Calculated properties

orthorhombic RuNi5Al6 [Cmmm]; LDA; N(E) within ~0.4 eV of EF: 0.465 states/eV per atom
cubic Sm3InN [Pm-3m], Sn incorporated on the In sublattice (Sn(In)), site fraction 1/8; r²SCAN; N(E) within ~0.4 eV of EF: 1.639 states/eV per atom; spin polarisation near the Fermi level: 62.23 %; net spin magnetic moment per cell: 136.1 μB; largest local spin magnetic moment μ_spin: 5.399 μB
tetragonal FeCo2PtNi4 [P4mm]; GGA-PBEsol; N(E) within ~0.4 eV of EF: 1.092 states/eV per atom; spin polarisation near the Fermi level: -47.63 %; largest local spin magnetic moment μ_spin: 2.747 μB
rhombohedral B3N2As [R32]; rVV10; N(E) within ~0.4 eV of EF: 0.006 states/eV per atom; Voigt–Reuss–Hill shear modulus: 35.61 GPa; Hill-averaged Young's modulus: 88.53 GPa; elastic stiffness c11: 316.4 GPa; elastic stiffness c12: 43.18 GPa; elastic stiffness c13: 8.95 GPa
tetragonal La2Sc2Bi2P [I4/mmm]; r²SCAN+SOC; N(E) within ~0.4 eV of EF: 0.866 states/eV per atom
orthorhombic Au12AgIn3 [Amm2], neutral In-on-Au antisite (In(Au)) (site 2 of 6), cell size N_atoms = 32; WC; N(E) within ~0.4 eV of EF: 0.299 states/eV per atom
tetragonal CaY8 [I4/mmm], neutral interstitial C atom (C(i)), cell size N_atoms = 27; r²SCAN; N(E) within ~0.4 eV of EF: 1.575 states/eV per atom
β-MnO2 [P42/mnm], neutral O vacancy, 24-atom cell; GGA-PBEsol; N(E) within ~0.4 eV of EF: 0.333 states/eV per atom; spin polarisation near the Fermi level: -2.17 %; net spin magnetic moment per cell: 0.166 μB; largest local spin magnetic moment μ_spin: 2.599 μB
tetragonal Co3Si [I4/mcm], Ge incorporated on the Si sublattice (Ge(Si)), site fraction 1/8; HSE; N(E) within ~0.4 eV of EF: 0.258 states/eV per atom; spin polarisation near the Fermi level: -11.87 %; net spin magnetic moment per cell: 38.37 μB; largest local spin magnetic moment μ_spin: 1.783 μB
trigonal SnPtSe4 [P-3m1], Ga incorporated on the Sn sublattice (Ga(Sn)), site fraction 1/4; optB88-vdW; N(E) within ~0.4 eV of EF: 0.246 states/eV per atom
orthorhombic Ta3NbW4 [Pmmm], neutral Ta vacancy (V(Ta)) (site 2 of 2), cell size N_atoms = 32; HSE03; N(E) within ~0.4 eV of EF: 0.696 states/eV per atom
monoclinic Ti3MoNi4Si4 [Pm], neutral Ti vacancy (V(Ti)) (site 2 of 3), cell size N_atoms = 24; GGA-PBEsol; N(E) within ~0.4 eV of EF: 0.581 states/eV per atom